Calculated properties

Task: estimate the r2SCAN meta-GGA result for a Tl4InBr5(100) slab in I4/m (5.2 Å film).
Answer: E_vac − E_CBM 2.7 eV

Task: estimate the HISS+SOC result for an AgBiSF2(100) slab in Cmcm (7.6 Å film).
Answer: computed smallest valence-to-conduction band gap at the same k-point 3.924 eV

Task: estimate the PET-MAD-S 1.6 (machine-learned potential) result for Cu4In4Se5S3 in Imm2.
Answer: average volume per atom 23 Å³ per atom

Task: estimate the r²SCAN+D3(BJ) result for neutral Hf on the vanadium site (Hf_{V}) in Hf2VS4Se2 in P-3m1 (36-atom cell).
Answer: density of states N(E) averaged over approximately EF ± 0.4 eV 0.171 states/eV per atom, spin polarization near EF 69.94 %, total magnetization of the cell 3.362 μB and largest single-site spin moment (m_max) 1.411 μB

Task: estimate the SCAN+rVV10 result for a Bi atom occupying a Ta lattice site (Bi_{Ta}) in TiTaMoRu in F-43m (1 in 8) (remark: doubtful: it includes the strain energy of another functional's geometry).
Answer: substitution energy 2.4 eV

Task: estimate the HSE06+D3(BJ) result for a sheet of Sb6S2Se2Te5 in C2/m (1 layer).
Answer: computed smallest valence-to-conduction band gap at the same k-point 1.137 eV

Task: estimate the r2SCAN meta-GGA result for a neutral Nb monovacancy (V_{Nb}) in YNbNi2Sn2 in R3m (24-atom cell).
Answer: average outward movement of the atoms coordinating the defect site -0.382 angstrom and largest displacement of a host atom 1.657 angstrom

Task: estimate the HSE06 hybrid DFT result for the (10-10) surface of Y2ZrRh3 in P-3m1 (12.2 Å film).
Answer: density of states N(E) averaged over approximately EF ± 0.2 eV 0.427 states/eV per atom

Task: estimate the optB88-vdW result for a Cd atom occupying a Sn lattice site (Cd_{Sn}) in Nb6FeSn2 in P31m (1 in 6).
Answer: density of states N(E) averaged over approximately EF ± 0.4 eV 0.879 states/eV per atom

Q: What does SOGGA give for MoP in P3m1?
A: The density of states N(E) averaged over approximately EF ± 0.4 eV is 0.415 states/eV per atom.

Q: What does vdW-DF3-opt1 give for a La atom occupying an Y lattice site (La_{Y}) in Y2CuAs2 in P63/mmc (1 in 12)?
A: The density of states N(E) averaged over approximately EF ± 0.4 eV is 0.319 states/eV per atom.

Q: What does mBEEF give for a neutral B monovacancy (V_{B}) in SnB2TiO6 in R-3 (40-atom cell, from the pure elements) (remark: doubtful: it includes the strain energy of another functional's geometry)?
A: The energy of formation is 5.3 eV.

Q: What does DFT (PBEsol) give for a (11-20) film of W2Al (about 13 Å thick ({110} on the underlying cubic axes), with Pt for the outermost Al)?
A: The E_vac − EF is 5.1 eV.

Task: estimate the DFT (PBEsol) result for a Heusler TiPd2Sn(110) slab in Fm-3m (4.5 Å film).
Answer: surface formation energy 1.4 J/m2

Q: What does DFT (PBEsol) give for an ordered AlAs0.6Sb0.4(100) slab in Imm2 (8.3 Å film)?
A: The ionisation energy is 5.2 eV.

Q: What does r²SCAN+D3(BJ)-ATM give for an Ir atom occupying a Rh lattice site (Ir_{Rh}) in KSrRhH6 in F-43m (1 in 8)?
A: The substitution energy is -0.6 eV.

Q: What does r²SCAN+SOC give for VMo2 in P21/m (remark: doubtful: it includes the strain energy of another functional's geometry)?
A: The E_form is -0.1 eV/atom.

Task: estimate the r²SCAN+rVV10 result for a PtNi2B(001) slab in Cmcm (10.5 Å film).
Answer: E_vac − EF 4.4 eV

Task: estimate the BEEF-vdW result for a Fr2Ni3Te4(110) slab in Fmmm (5.7 Å film).
Answer: E_vac − EF 3.1 eV

Task: estimate the rVV10 result for a sheet of YSiTe3 in P-31m (3 layers).
Answer: ionisation energy 5.6 eV

Task: estimate the HSE06 hybrid DFT result for P substituting for Te (site 3 of 4) in MgCd5S2Te4 in P3m1 (1 in 12) (remark: doubtful: the run may have ended in a false, metastable or unconverged electronic or spin state).
Answer: computed max. energy gap near EF 1.037 eV, total magnetization of the cell 0.000 μB and largest single-site spin moment (m_max) 0.025 μB

Q: What does PET-OMat-S (machine-learned potential) give for a neutral In monovacancy (V_{In}) (site 2 of 3) in ordered In0.375Ga0.625N in Pm (32-atom cell, from the pure elements)?
A: The energy of formation is 5.6 eV.

Q: What does DFT (PBEsol) give for an Y3AuAl3Si2(10-10) slab in P-62m (12.0 Å film)?
A: The E_vac − EF is 2.9 eV.

Q: What does DFT (PBEsol) give for the (001) surface of MgSe2 in C2/m (9.7 Å film)?
A: The ionisation energy is 5.7 eV.

Task: estimate the HSE06 hybrid DFT result for a RbLaSe2(11-20) slab in R-3m (4.4 Å film).
Answer: ionisation energy 5.4 eV

Q: What does r2SCAN meta-GGA give for the (11-20) surface of PbMn2Cl6 in P-31m (6.4 Å film)?
A: The ⟨dNN⟩ is 2.456 angstrom, the film thickness t from the outermost nuclear positions is 5.374 angstrom and the minimum nearest-neighbour distance is 2.385 angstrom.

Task: estimate the r2SCAN meta-GGA result for a P atom occupying a S lattice site (P_{S}) (site 1 of 2) in Cu2CdSiS3Te in Cm (1 in 12).
Answer: computed max. energy gap near EF 0.914 eV and computed gap between the highest occupied and lowest unoccupied levels 0.000 eV

Q: What does DFT (PBEsol) give for a scandium(III) telluride(11-20) slab in R-3 (3.5 Å film)?
A: The computed smallest valence-to-conduction band gap at the same k-point is 0.794 eV.

Q: What does PET-OMat-S (machine-learned potential) give for the (110) surface of TiTaNiAu in P4mm (6.7 Å film)?
A: The surface formation energy is 2.0 J/m2.

Task: estimate the DFT-LDA result for a neutral Nb-on-Rh antisite in NbRhCo2 in P4/mmm (32-atom cell).
Answer: density of states N(E) averaged over approximately EF ± 0.4 eV 0.981 states/eV per atom

Task: estimate the r2SCAN meta-GGA result for the (001) surface of TiIrGe in Pnma (7.3 Å film).
Answer: surface formation energy 2.2 J/m2

Task: estimate the DFT (PBEsol) result for CsPbAs in R3m (remark: doubtful: it relaxed to a cell whose proportions differ from the given one's by over 8%).
Answer: harmonic average of the effective mass of holes over crystal directions 0.362 m0, G_Hill 12.45 GPa, E_VRH 31.48 GPa, c11 40.28 GPa and c12 16.14 GPa